| Formula | Symmetry | Case | Functional | Remark | Electron work function [eV] |
|---|---|---|---|---|---|
| Nb5WMn4 | P4/mmm | (110) surface, 8.7 Å film | DFT (r2SCAN) | doubtful | 4.48 |